DFT results

r2SCAN meta-GGA gives TiMoTaO6 in P-31c a volume of 11.3 Å³ per atom. sX-LDA gives InAl2As3 in Cmc2_1, No. 36 (-0.75% [001] uniaxial strain) a computed band gap of 1.69 eV. RS-DDH predicts that CdBr3 in C2 has a computed band gap of 4.18 eV. r2SCAN meta-GGA gives LiNaFr2Se2 in P-4m2, No. 115 (+1.5% [100] uniaxial strain) a computed band gap of 2.36 eV. MACE-MPA-0 (machine-learned potential) predicts that BiNi2GaO6 in R3 (-3.6% biaxial strain in the (11-20) plane) has an energy relative to the unstrained cell of 27.61 meV/atom and a mean in-plane stress, positive in tension of -11.34 GPa. r2SCAN meta-GGA predicts that CsLuO2 in R-3m (remark: doubtful: it includes the strain energy of another functional's geometry) has an energy of formation of -2.88 eV per atom. LDA (VWN) predicts that rutile ruthenium dioxide (+2.25% [100]/[001] shear strain) has a density of states within about 0.2 eV of the Fermi level of 0.596 states/eV per atom. r2SCAN+rVV10 gives ordered WS1.5Se0.5 in Cm, No. 8 (ε_biax = -1.2% in the (100) plane) (remark: doubtful) a mean electron mass of 0.50 electron masses. MACE-MPA-0 (machine-learned potential) gives Ta2Co7 in C2/m a volume of 12.2 Å³ per atom. optB86b-vdW gives delafossite CoPdO2 in R-3m, No. 166 (+1.5% [1-100]/[0001] shear strain) a density of states within about 0.2 eV of the Fermi level of 0.167 states/eV per atom and a mean Fermi velocity of 5.119 10⁵ m/s. r2SCAN meta-GGA predicts that ScAg2InS4 in P2/m has a mean distance from the In site to its 6 nearest neighbours of 2.625 Å. AM05 predicts that Mg2PN3 in Cmc2_1, No. 36 has a computed smallest direct gap of 4.432 eV. DFT-LDA gives Hf2Se5S in Pm (remark: doubtful: the gap is so narrow that the bands may be crossed or inverted) a computed smallest direct gap of 0.477 eV. r2SCAN meta-GGA gives Ga6InAs7 in R3, No. 146 (lattice fixed to that of InGa6P7) a computed smallest direct gap of 1.685 eV. r2SCAN meta-GGA gives CoFe4Ge2 in R-3m, No. 166 (remark: doubtful: it includes the strain energy of another functional's geometry) an energy of formation of 0.00 eV per atom. r2SCAN+rVV10 predicts that ordered PdSe0.5S1.5 in P2_1, No. 4 (ε_biax = -1.6% in the (001) plane) has a computed smallest direct gap of 1.056 eV.